First-principles data

| formula | symmetry | method | remark | low-frequency dielectric constant |
|---|---|---|---|---|
| Zn5S3Te2 | C2 | DFT-r2SCAN | - | 9.8 |
| RbGaSbH | No. 156 | r²SCAN+D3(BJ) | doubtful | 10.5 |